Simulation summary

Formula, Symmetry, Case, Functional, Remark, Result
SnGe3, Cm, -, r2SCAN+rVV10, -, density of states within about 0.4 eV of the Fermi energy 0.059 states/eV per atom
antiperovskite Sc3SnC, -, -, TM, -, density of states within about 0.4 eV of the Fermi energy 0.451 states/eV per atom
Rb3WS4, I-43m, -, MS-B86bl, -, density of states within about 0.4 eV of the Fermi energy 0.606 states/eV per atom
monoclinic Y3GeTeSe, C2, -, BLYP, -, density of states within about 0.4 eV of the Fermi energy 0.346 states/eV per atom
cubic TiFe4Au, F-43m, -, PBEsol, doubtful, density of states within about 0.4 eV of the Fermi energy 0.982 states/eV per atom; electron spin polarization in an energy window around E_F -21.17 %; shear modulus (VRH average) 102.5 GPa; Hill-averaged Young's modulus 262.0 GPa; elastic stiffness coefficient c11 298.5 GPa; elastic stiffness coefficient c12 146.2 GPa
trigonal LiPd2Cu9, P-3m1, -, PBEsol, -, density of states within about 0.4 eV of the Fermi energy 0.321 states/eV per atom
tetragonal Mn2Ni3Cu, P4/mmm, -, PBEsol+SOC, -, density of states within about 0.4 eV of the Fermi energy 0.979 states/eV per atom; maximum spin magnetic moment on a single atom 2.704 μB; maximum absolute m_orb over all atomic sites 0.015 μB
tetragonal Ba2Sr2InGa3Al4, I4mm, +3% shear strain between [110] and [001], PBEsol, -, density of states within about 0.4 eV of the Fermi energy 0.367 states/eV per atom; E(ε) − E(0) 1.856 meV atom⁻¹; shearing stress (τ) 0.740 GPa
cubic MgScNi4, F-43m, -, r2SCAN+rVV10, -, density of states within about 0.4 eV of the Fermi energy 0.785 states/eV per atom
AgPS, Pnma, at 4.5 GPa, WC, -, density of states within about 0.4 eV of the Fermi energy 0.069 states/eV per atom
tetragonal Zr4TiGa, P4/mmm, -, PBEsol, -, density of states within about 0.4 eV of the Fermi energy 1.185 states/eV per atom
Nb10FeRe, I4/mmm, -, PBEsol+SOC, -, density of states within about 0.4 eV of the Fermi energy 0.993 states/eV per atom; maximum spin magnetic moment on a single atom 1.199 μB; maximum absolute m_orb over all atomic sites 0.039 μB
BaCaMg6La4, I4/mmm, -, r2SCAN, -, density of states within about 0.4 eV of the Fermi energy 0.936 states/eV per atom; frequency of the highest optical mode at Γ in the computed cell 200.9 cm⁻¹; mixing enthalpy with respect to P4/mmm BaMg3La2 and P4/mmm CaMg3La2 6.136 meV atom⁻¹
Ba3Sc2ZrO9, P-3m1, "+4.5% biaxial strain in the (11-20) plane, other dimensions held", r2SCAN, -, "density of states within about 0.4 eV of the Fermi energy 0.825 states/eV per atom; average in-plane normal stress (+ tensile, − compressive) 11.46 GPa"
monoclinic Hf2TaNbSiGe, C2/c, -, HISS, -, density of states within about 0.4 eV of the Fermi energy 0.322 states/eV per atom; mixing enthalpy with respect to Immm Hf2TaNbGe2 and Immm Hf2TaNbSi2 0.219 meV atom⁻¹
cubic Ni4Al3Ge, Im-3m, -, r2SCAN, -, density of states within about 0.4 eV of the Fermi energy 0.357 states/eV per atom; frequency of the highest optical mode at Γ in the computed cell 357.5 cm⁻¹; mixing enthalpy with respect to Pm-3m NiAl and Pm-3m NiGe -24.30 meV atom⁻¹